Simulation summary

r2SCAN predicts that MgCuAl (Imma, #74) has a flat-surface absorptance averaged over the solar spectrum of 28 %, a plasmonic FOM (−Re ε/Im ε) at 250 nm of 1.14, a reflectance R at λ = 250 nm of 62 %, a visible light transmittance of a film 10 nm thick of 13 %, a polarization-dependent reflectance difference (250 nm) of 3 points and a median-to-maximum ratio of the plasma frequencies along the three principal axes of 0.99. r2SCAN gives MgIrBi (F-43m) a flat-surface absorptance averaged over the solar spectrum of 41 %, a plasmonic FOM (−Re ε/Im ε) at 633 nm of 0.22, a reflectance R at λ = 633 nm of 54 %, a visible light transmittance of a film 10 nm thick of 32 %, a polarization-dependent reflectance difference (633 nm) of 0 points and a median-to-maximum ratio of the plasma frequencies along the three principal axes of 1. r2SCAN predicts that SrInSn<sub>2</sub> (P4/mmm, #123) has a flat-surface absorptance averaged over the solar spectrum of 20 %, a plasmonic FOM (−Re ε/Im ε) at 633 nm of 1.11, a reflectance R at λ = 633 nm of 76 % and a visible light transmittance of a film 10 nm thick of 22 %. r2SCAN gives Pd<sub>3</sub>SnPo (P-6m2, #187) a flat-surface absorptance averaged over the solar spectrum of 38 %, a plasmonic FOM (−Re ε/Im ε) at 633 nm of 0.56, a reflectance R at λ = 633 nm of 64 % and a visible light transmittance of a film 10 nm thick of 31 %. r2SCAN predicts that MgAuGa (P-62m, #189) has a flat-surface absorptance averaged over the solar spectrum of 28 %, a plasmonic FOM (−Re ε/Im ε) at 633 nm of 0.69, a reflectance R at λ = 633 nm of 66 % and a visible light transmittance of a film 10 nm thick of 23 %. r2SCAN gives TiRhPt<sub>2</sub> (P4/mmm, #123) a flat-surface absorptance averaged over the solar spectrum of 38 %, a plasmonic FOM (−Re ε/Im ε) at 633 nm of 0.00, a reflectance R at λ = 633 nm of 64 %, a visible light transmittance of a film 10 nm thick of 8 %, a polarization-dependent reflectance difference (633 nm) of 0 points and an average interband ε<sub>2</sub> from 800 to 2500 nm of 31.3. r2SCAN gives TiW3P4 (Pm) a flat-surface absorptance averaged over the solar spectrum of 46 %, a plasmonic FOM (−Re ε/Im ε) at 633 nm of 0.00 and a reflectance R at λ = 633 nm of 54 %. r²SCAN+rVV10 predicts that Pt<sub>2</sub>In<sub>3</sub>Ga (P4<sub>2</sub>/mcm, #132) has a flat-surface absorptance averaged over the solar spectrum of 24 % and a spectrally averaged (400–700 nm) volume-normalised absorption of a small nanosphere in water of 27.5 μm² per μm³. r²SCAN+rVV10 gives BaMg<sub>5</sub>In<sub>2</sub>Te (I4/mmm, #139) a flat-surface absorptance averaged over the solar spectrum of 28 %, a plasmonic FOM (−Re ε/Im ε) at 633 nm of 0.74, a reflectance R at λ = 633 nm of 75 %, a visible light transmittance of a film 10 nm thick of 18 %, a polarization-dependent reflectance difference (633 nm) of 3 points and a median-to-maximum ratio of the plasma frequencies along the three principal axes of 1. r2SCAN gives BaGa<sub>2</sub>Al<sub>2</sub> (I4/mmm, #139) a flat-surface absorptance averaged over the solar spectrum of 41 %, a plasmonic FOM (−Re ε/Im ε) at 300 nm of 0.78, a reflectance R at λ = 300 nm of 64 %, a visible light transmittance of a film 10 nm thick of 13 % and a polarization-dependent reflectance difference (300 nm) of 2 points. r2SCAN predicts that PdIn<sub>3</sub> (P4/mmm, #123) has a flat-surface absorptance averaged over the solar spectrum of 17 %, a plasmonic FOM (−Re ε/Im ε) at 800 nm of 1.18, a reflectance R at λ = 800 nm of 83 % and a visible light transmittance of a film 10 nm thick of 21 %. r2SCAN gives BaMg<sub>3</sub>Cd<sub>2</sub> (P6/mmm, #191) a flat-surface absorptance averaged over the solar spectrum of 30 %, a plasmonic FOM (−Re ε/Im ε) at 250 nm of 1.30, a reflectance R at λ = 250 nm of 59 %, a visible light transmittance of a film 10 nm thick of 27 %, a polarization-dependent reflectance difference (250 nm) of 4 points and a median-to-maximum ratio of the plasma frequencies along the three principal axes of 0.88. r2SCAN predicts that YRu<sub>2</sub>Si<sub>2</sub> (I4/mmm, #139) has a flat-surface absorptance averaged over the solar spectrum of 48 %, a plasmonic FOM (−Re ε/Im ε) at 633 nm of 0.00, a reflectance R at λ = 633 nm of 47 %, a visible light transmittance of a film 10 nm thick of 30 %, a polarization-dependent reflectance difference (633 nm) of 0 points and an average interband ε<sub>2</sub> from 800 to 2500 nm of 22.1. r2SCAN predicts that PdGa2Al3 (I4cm) has a flat-surface absorptance averaged over the solar spectrum of 32 %, a plasmonic FOM (−Re ε/Im ε) at 300 nm of 1.09, a reflectance R at λ = 300 nm of 69 %, a visible light transmittance of a film 10 nm thick of 10 %, a polarization-dependent reflectance difference (300 nm) of 7 points and a median-to-maximum ratio of the plasma frequencies along the three principal axes of 0.56. r2SCAN predicts that Y<sub>2</sub>AlSi<sub>2</sub> (Immm, #71) has a flat-surface absorptance averaged over the solar spectrum of 48 %, a plasmonic FOM (−Re ε/Im ε) at 532 nm of 0.00, a reflectance R at λ = 532 nm of 51 %, a visible light transmittance of a film 10 nm thick of 23 % and a polarization-dependent reflectance difference (532 nm) of 10 points. r2SCAN gives YNiAl (P-62m, #189) a flat-surface absorptance averaged over the solar spectrum of 41 %, a plasmonic FOM (−Re ε/Im ε) at 450 nm of 0.25, a reflectance R at λ = 450 nm of 55 % and a polarization-dependent reflectance difference (450 nm) of 3 points.